Simulation summary

* gas-phase dissociative electron attachment e⁻ + GeMe(OMe)3 → Ge(OMe)3⁻ + CH3: r²SCAN-D4//ωB97X-D3(BJ) (remark: not checked against measurements) thermodynamic threshold (T = 0 K) 0.69 eV
* pristine Cu(111), reaction Ru(tmm)(CO)3 → Ru(tmm)(CO)2* + CO* (Ru(tmm)(CO)3 = tricarbonyl(trimethylenemethane)ruthenium) at a full inhibitor layer of butylamine (bound by BuNH2 → C4H10N* + ½ H2; 6.1 per nm²), less one molecule per cell,, 1.48 nm² slab cell, gas phase at 10 Pa: transition-state theory on r²SCAN+rVV10 (remark: not checked against measurements; an unconfirmed saddle; the product can fall back, so it assumes a further step that takes 1 s; with estimated vibrations) lg(r_net / s⁻¹) per site, competing pathways excluded, T = 150 °C -36.3, lg(r_net / s⁻¹) per site, competing pathways excluded, T = 250 °C -31.9, lg(r_net / s⁻¹) per site, competing pathways excluded, T = 350 °C -28.9
* ordered In0.75Al0.25As (P-43m, No. 215), Ti_In defect, ordered phase of the alloy: DFT-HSE06 (remark: unreliable, as a larger cell changes the relaxation energy greatly; this method missed its lab check on levels) relaxation energy E_rel (electron capture, initial charge +1) 0.15 eV, average vibrational quantum for electron capture by a centre of charge +1 29 meV
* gaseous P(SH)3⁻, doublet, in loosely held pieces, anion of: tris(sulfanyl)phosphine: ωB97X-D3(BJ) smallest P–S separation 1.993 Å
* a-InGaZnO4 (low density, 4.75 g/cc), nearest metal to an H on metal at an O vacancy holding two H (charge 0): HSE06 ΔSCF on r²SCAN geometries (remark: not checked against measurements; a learned potential made the glass) avg. ΔBE(Ga 2p) (6 Ga sites, vs. mean Ga BE of the defect-free film) -0.04 eV, lowest Ga 2p chemical shift from the mean gallium binding energy in the defect-free film (6 sites where the atom is gallium) -0.25 eV, ΔBE(Ga 2p) relative to the Ga mean in the defect-free film (max of 6 Ga sites) 0.30 eV, site-to-site variation (1σ) in the Ga 2p core-level shift across the 6 sites where the atom in question is Ga 0.21 eV, avg. ΔBE(In 3d) (5 In sites, vs. mean In BE of the defect-free film) 0.07 eV, lowest In 3d chemical shift from the mean indium binding energy in the defect-free film (5 sites where the atom is indium) -0.16 eV
* SOCl2 adsorbed on bare C54-TiSi2(001), coverage 0.64 per nm², reacted: split into S (on Si and Ti), O (on Si and Ti) and 2 × Cl (on Ti), 1 S-O and 2 S-Cl bonds opened: rev-vdW-DF2 (remark: not checked against measurements; the thin slab distorts; the surface is metastable, as it has a lower form) reactive adsorption energy relative to the gas-phase molecule (negative = exothermic) -9.48 eV
* conversion of adsorbed Rh(acac)3 and adsorbed atomic oxygen into adsorbed Rh(CH3C(O)CHC(CH2)O)(acac)2 and adsorbed OH on Rh(111), acac: acetylacetonate: rev-vdW-DF2 (remark: this method puts whole depositions too far uphill) reaction energy for separately adsorbed reactants and products -0.91 eV
* the gas-phase dissociation SiF2(OiPr) → SiF2 + OiPr: r²SCAN-D4//ωB97X-D3(BJ) (remark: not checked against measurements) BDE(0 K) 3.07 eV
* AlHI on the mixed aluminum/nickel-terminated NiAl (110) surface: rev-vdW-DF2 net Bader charge of the adsorbate 0.45 e, change in work function due to adsorption of one adsorbate per 0.94 nm² 0.16 eV, ω_max of the adsorbate (harmonic) 1616 cm-1
* reaction Mo(NH2)* → Mo* + NH2* on Mo/N-terminated β-Mo2N(001): RPBE//rev-vdW-DF2 (remark: this method puts whole depositions too far uphill) reaction energy for separately adsorbed reactants and products 0.47 eV
* alpha-quartz silica, C_Si defect: r²SCAN with HSE06 band edges + a polaron self-interaction correction (remark: such peaks were too low in GaN) peak emission energy E_em for electron capture at charge +1 (if radiative) 3.02 eV
* coincidence interface of Al-terminated θ-CuAl2(001) with Ti(0001), coincidence lattice with 3:15 surface cells, θ = 15°, ε(Ti) = 0.1%, -3.6%: DFT-PBEsol (remark: not checked against measurements; an idealized interface; the partner is strained, as a thick film wouldn't be; the partner has distorted; the interface was relaxed in a higher electronic state; its electronic or magnetic state is unsure) cleavage work within the CuAl2 film or substrate, leaving its interfacial layer attached 2.40 J m-2